(010)-oriented Ge2Si5C surface (Cm), film 9.2 angstroms in thickness
functional: HSEsol
calculated E_g^dir: 0.577 eV

TiPt4Ni3Si8 (Pm), neutral nickel-on-platinum antisite defect (NiPt) (site 2 of 4), 32-atom cell, μ_i = μ_i(pure element)
functional: DFT-HSE06
remark: doubtful: it includes the strain energy of another functional's geometry
formation enthalpy: 0.8 eV

(010)-oriented MgHg2Te3 surface (Imm2), film 20.6 angstroms in thickness
functional: PBEsol+D3(BJ)
E_vac − E_VBM: 5.2 eV

AsNbO4 (P-1), neutral copper in an interstitial position (Cu_i), 36 atoms per supercell
functional: SOGGA
remark: doubtful: the moment doesn't fit the electron count, so bands are partly filled on this k-mesh
total magnetization of the cell: 0.689 μ_B
max. atomic spin moment m_s: 0.160 μ_B

RbWBr6 (R-3m)
functional: DFT-PBEsol
remark: doubtful: a missing or small moment may come from starting with too little spin, or none
density of states within about 0.4 eV of the Fermi energy: 0.822 states/eV per atom

Pd2NiSb6 (P-31m)
functional: BEEF-vdW
remark: doubtful: it includes the strain energy of another functional's geometry
formation enthalpy: -0.2 eV/atom

SrIr2SnSb (P4/nmm)
functional: DFT-PBEsol
volume per atom: 22 Å3/atom

(100)-oriented Cu2SiS3 surface (Imm2), film 10.9 angstroms in thickness
functional: HISS
electron affinity χ: 4.4 eV

Pd5In2Ge (Pbam)
functional: DFT-PBEsol
volume per atom: 16 Å3/atom

B2 PdCu (Pm-3m), Ge substituting for Cu, 1 in 16
functional: DFT (LDA)
remark: doubtful: it includes the strain energy of another functional's geometry
substitution energy E_sub: -2.2 eV

Fe2RhAu (P4/mmm), gallium substitutional on gold (GaAu), 1 of 8 replaced
functional: DFT-PBEsol
density of states within about 0.4 eV of the Fermi energy: 0.815 states/eV per atom
spin polarization P close to the Fermi level: -32.11 %
total magnetization of the cell: 51.5 μ_B
max. atomic spin moment m_s: 2.904 μ_B

ordered Ta0.5Nb0.5I3Br (C2)
functional: rVV10
polycrystalline shear modulus in the Voigt-Reuss-Hill approximation: 9.72 GPa
E_Hill: 25.07 GPa
largest normal-mode wavenumber at the simulation cell's Brillouin-zone center: 239.3 1/cm
ΔE_mix vs. C2/m TaI3Br and C2/m NbI3Br: -2.018 meV per atom
polycrystalline Poisson's ratio ν (Hill average): 0.290